Simulation summary

Na3Ge3TaSi2O14 in P1 by r²SCAN => rigidity modulus 48 GPa, Young's modulus 122 GPa
cubic Gd3Bi5O12 in No. 217 by r²SCAN => rigidity modulus 40 GPa, Young's modulus 101 GPa
cubic NaSrP in No. 216 by r²SCAN => rigidity modulus 20 GPa, Young's modulus 51 GPa
cubic PaIr3 in No. 221 by r²SCAN => rigidity modulus 138 GPa, Young's modulus 356 GPa
monoclinic KPbBiTeO6 in No. 4 by r²SCAN => rigidity modulus 40 GPa, Young's modulus 103 GPa
triclinic Li4Ag5CuCd4In10S24 in No. 1 by r2SCAN+rVV10 => rigidity modulus 16 GPa, Young's modulus 44 GPa
orthorhombic PbHfS3 in No. 62 by r2SCAN+rVV10 => rigidity modulus 40 GPa, Young's modulus 104 GPa
orthorhombic HfZr2TiC2N2 in No. 65 by GGA-PBEsol => rigidity modulus 189 GPa, Young's modulus 458 GPa
trigonal Sc6B8NF in No. 156 by GGA-PBEsol => rigidity modulus 138 GPa, Young's modulus 328 GPa
tetragonal RbPd2Ge2 in No. 139 by r2SCAN+rVV10 => rigidity modulus 10 GPa, Young's modulus 27 GPa
NaCdInI2Br2 in Pnma by r²SCAN => rigidity modulus 7 GPa, Young's modulus 19 GPa
orthorhombic KTa3O8 in No. 63 by r2SCAN+rVV10 => rigidity modulus 28 GPa, Young's modulus 75 GPa
orthorhombic GeSe (germanium(II) selenide) in No. 62 by LDA => rigidity modulus 20 GPa, Young's modulus 50 GPa
cubic MnPtBi in No. 216 by r2SCAN+rVV10 => rigidity modulus 30 GPa, Young's modulus 82 GPa
Cu2ZnGeO4 in C2/m by r²SCAN => rigidity modulus 56 GPa, Young's modulus 149 GPa
BaRu2Al9 in P6/mmm by r²SCAN => rigidity modulus 44 GPa, Young's modulus 112 GPa
tetragonal Nb3Co2Au3 in No. 99 by r²SCAN => rigidity modulus 60 GPa, Young's modulus 162 GPa
Cs2Pt4Ge3Si in Amm2 by r²SCAN => rigidity modulus 18 GPa, Young's modulus 48 GPa
BaMg2GaAlN4 in P2/m by r²SCAN => rigidity modulus 83 GPa, Young's modulus 206 GPa
antiperovskite Sr3SbN in No. 221 by r2SCAN+rVV10 => rigidity modulus 43 GPa, Young's modulus 101 GPa
rhombohedral Na2LuBiTe4 in No. 166 by r2SCAN+rVV10 => rigidity modulus 21 GPa, Young's modulus 53 GPa
orthorhombic La4Sn2NF in No. 31 by r²SCAN => rigidity modulus 20 GPa, Young's modulus 51 GPa
cubic ZnPo (zinc polonide) in No. 216 by r2SCAN+rVV10 => rigidity modulus 20 GPa, Young's modulus 52 GPa
trigonal Sc4N3H3 in No. 164 by r²SCAN => rigidity modulus 93 GPa, Young's modulus 228 GPa
orthorhombic Ba12Ga3AlTe2O24 in No. 65 by r2SCAN+rVV10 => rigidity modulus 44 GPa, Young's modulus 115 GPa
tetragonal KNi8Be4P3 in No. 123 by r²SCAN => rigidity modulus 53 GPa, Young's modulus 135 GPa
tetragonal RaNiC2 in No. 129 by r²SCAN => rigidity modulus 21 GPa, Young's modulus 57 GPa
YZr3N4 in R-3m by r²SCAN => rigidity modulus 154 GPa, Young's modulus 381 GPa
cubic Lu2ZnSe4 in No. 227 by r²SCAN => rigidity modulus 28 GPa, Young's modulus 74 GPa
monoclinic Li2Sr2Mg2SiTe3 in No. 6 by r²SCAN => rigidity modulus 24 GPa, Young's modulus 59 GPa
monoclinic FeSiN2 in No. 9 by r²SCAN => rigidity modulus 105 GPa, Young's modulus 270 GPa
senarmontite (antimony sesquioxide) by r²SCAN => rigidity modulus 14 GPa, Young's modulus 33 GPa